{"compound": "In₂AlNAs₂", "space_group": "#119", "method": "r2SCAN", "formation energy [eV per atom]": -0.23}
{"compound": "Ga₂Al₂Te₃S₃", "space_group": "#8", "method": "r2SCAN+D3(BJ)", "hole mass (harmonic mean over directions) [m_e]": 0.508, "highest zone-centre vibration of the computed cell [cm⁻¹]": 384.8, "energy of mixing from GaAlS3 and GaAlTe3 in the Cmc21 structure [meV/atom]": 49.45}
{"compound": "LaZrPt₂Ge₂", "space_group": "#164", "method": "PBEsol", "density of states within about 0.2 eV of the Fermi level [states/eV per atom]": 0.496, "shear modulus (Hill average) [GPa]": 53.61, "Young's modulus (Hill average) [GPa]": 141.2, "elastic constant C11 [GPa]": 248.5, "elastic constant C12 [GPa]": 116.2, "elastic constant C13 [GPa]": 81.12}
{"compound": "Be₂Zn₄Se₄STe", "space_group": "#1", "method": "PBEsol", "hole mass (harmonic mean over directions) [m_e]": 0.342, "shear modulus (Hill average) [GPa]": 33.28, "Young's modulus (Hill average) [GPa]": 85.61, "Poisson's ratio (Hill average)": 0.286, "longitudinal speed of sound in a polycrystal [km/s]": 4.698}
{"compound": "HfSe₃ (hafnium triselenide)", "space_group": "#11", "system": "biaxial ε∥ = -1.5%, (001) plane", "method": "r2SCAN+D3(BJ)", "lowest optical phonon at the zone centre (negative if imaginary) [cm⁻¹]": 47.90}
{"compound": "MoPdSe₄", "space_group": "#14", "method": "SevenNet-l3i5 (machine-learned potential)", "bulk modulus [GPa]": 99}
{"compound": "InBr₂Cl", "space_group": "#1", "method": "rVV10", "lowest optical phonon at the zone centre (negative if imaginary) [cm⁻¹]": 54.64}
{"compound": "NaLaS₂ (sodium lanthanum sulfide)", "space_group": "#166", "method": "r2SCAN", "static dielectric constant": 13.8}
{"compound": "Ba₂SnS₄", "space_group": "#40", "method": "PBEsol", "bulk modulus [GPa]": 31}
{"compound": "CuAsN₂", "space_group": "#122", "method": "HSE06", "computed smallest direct gap [eV]": 1.664}
{"compound": "Ta₂Nb₂Pt", "space_group": "#8", "system": "uniaxial strain ∥ [010]: +3.6%", "method": "HSE06", "density of states within about 0.2 eV of the Fermi level [states/eV per atom]": 0.610, "energy relative to the unstrained cell [meV/atom]": 11.54, "uniaxial stress, positive in tension [GPa]": 5.954}
{"compound": "AgGa₂S₃I", "space_group": "#8", "method": "r2SCAN+SOC", "remark": "doubtful", "hole mass (harmonic mean over directions) [m_e]": 1.027}
{"compound": "Co3Cu", "space_group": "I4/mmm", "method": "r2SCAN", "density of states within about 0.2 eV of the Fermi level [states/eV per atom]": 0.858, "mean Fermi velocity [10⁵ m/s]": 3.104, "spin polarisation near the Fermi level [%]": -71.39, "largest spin moment on one atom [μB]": 2.002}
{"compound": "CaGaAlS4", "space_group": "P4/nbm", "method": "HSE06", "remark": "without LO-TO splitting", "highest zone-center phonon frequency [cm⁻¹]": 501}
{"compound": "TaPtSe₃Te", "space_group": "#8", "system": "biaxial ε∥ = -2.4%, (100) plane", "method": "r2SCAN+D3(BJ)", "remark": "without LO-TO splitting", "highest zone-center phonon frequency [cm⁻¹]": 265}
{"compound": "Ag4Hg", "space_group": "Immm", "method": "r2SCAN", "remark": "without LO-TO splitting", "highest zone-center phonon frequency [cm⁻¹]": 144}
{"compound": "CsCa₄P₂As", "space_group": "#123", "method": "MACE-MPA-0 (machine-learned potential)", "shear modulus (Hill average) [GPa]": 7.46, "Young's modulus (Hill average) [GPa]": 19.99, "elastic constant C11 [GPa]": 46.68, "elastic constant C12 [GPa]": 18.04, "elastic constant C13 [GPa]": 7.37, "elastic constant C33 [GPa]": 34.38}
{"compound": "ordered W₀.₅Mo₀.₅Si", "space_group": "#11", "method": "r2SCAN", "remark": "doubtful", "resistivity at 300 K [μΩ cm]": 25.3}
{"compound": "Rb₂H₂S", "space_group": "#139", "method": "PET-OMAD-S (machine-learned potential)", "lowest optical phonon at the zone centre (negative if imaginary) [cm⁻¹]": -217.1}
{"compound": "TlGeP", "space_group": "#156", "system": "constrained to the AlGeP lattice", "method": "PBEsol", "remark": "without LO-TO splitting", "highest zone-center phonon frequency [cm⁻¹]": 440}
{"compound": "HgZnSeS", "space_group": "#9", "method": "PBEsol", "lowest optical phonon at the zone centre (negative if imaginary) [cm⁻¹]": 33.44}
{"compound": "Au₃NbTe₄", "space_group": "#215", "system": "biaxial ε∥ = -3%, (110) plane", "method": "PBEsol", "remark": "without LO-TO splitting", "highest zone-center phonon frequency [cm⁻¹]": 228}
{"compound": "LaCdGa₂Al", "space_group": "#119", "method": "PBEsol", "density of states within about 0.2 eV of the Fermi level [states/eV per atom]": 0.439, "shear modulus (Hill average) [GPa]": 41.09, "Young's modulus (Hill average) [GPa]": 104.5, "elastic constant C11 [GPa]": 130.5, "elastic constant C12 [GPa]": 37.81, "elastic constant C13 [GPa]": 57.11}
{"compound": "Rb₂KPdCl₆", "space_group": "#87", "method": "r2SCAN", "density [g/cm³]": 2.961, "mean distance to the nearest neighbour [Å]": 2.668, "lattice constant a [Å]": 7.263, "lattice constant c [Å]": 11.25, "mean distance from Cl to its nearest neighbour [Å]": 2.429}